| Crystal | System | Functional | Remark | Binding energy of occupied level 2 (counted from the highest, with levels of like energy grouped) [eV] | Binding energy of occupied level 3 (counted from the highest, with levels of like energy grouped) [eV] | Binding energy of occupied level 4 (counted from the highest, with levels of like energy grouped) [eV] | Binding energy of occupied level 5 (counted from the highest, with levels of like energy grouped) [eV] | Binding energy of occupied level 6 (counted from the highest, with levels of like energy grouped) [eV] | Binding energy of occupied level 7 (counted from the highest, with levels of like energy grouped) [eV] |
|---|---|---|---|---|---|---|---|---|---|
| gaseous Al(NH2)3 | name: triamidoaluminium | G0W0@ωB97X-D3(BJ)//ωB97X-D3(BJ) | not checked against measurements | 10.5 | 13.3 | 15.6 | 15.9 | 16.3 | 25.9 |